cubic Co₃Cu₃O₁₂Te₂ (I2₁3) was studied in r2SCAN+U, where its bulk modulus equals 162 GPa.
TaMo2B2 (P4/mbm) was studied in r²SCAN, where its density equals 11.13 g/cm³, its energy above competing phases equals 97 meV/atom, its cohesive energy equals 6.82 eV/atom and its states at Fermi level equals 0.48 per eV per atom.
ThNi2Si2 (I4/mmm) was studied in GGA-PBEsol, where its net moment equals 0.00 μB/atom.
Within r²SCAN, a (001)-oriented orthorhombic CoTaV surface (Amm2) is found to have a surface energy of 2.96 J/m2.
Tm6ReO12 (R-3) was studied in r²SCAN, where its bulk modulus equals 169 GPa.
spinel Cr₂MgO₄ was studied in r2SCAN+rVV10, where its bulk modulus equals 192 GPa. As measured, it has a bulk modulus of 189 GPa (spinel).
Within r²SCAN, a (101̄)-oriented beta-Ca₂O₄Si surface is found to have an ionization energy of 6.10 eV.
monoclinic KNbNd₂O₆ (C2/m) was studied in r²SCAN, where its bulk modulus equals 109 GPa.
Within r2SCAN+U+rVV10, triclinic Na₄Ni₅O₁₀ (P1̄) is found to have a shear modulus of 72 GPa and a Young's modulus of 181 GPa.
monoclinic Br₆InSb (C2) was studied in r2SCAN+rVV10, where its net moment equals 0.00 μB/atom.
A neutral Pb vacancy in monoclinic O₅Pb₂W (C2/m) was studied in r2SCAN+rVV10, where its change of the net moment by a vacancy equals 0.00 μB.
rhombohedral Al₂Hf₅N₃ (R3̄m) (compare: mixture) was studied in GGA-PBEsol, where its volume in PBEsol equals 14.58 Å³ per atom and its formation energy in PBEsol equals -1.303 eV per atom.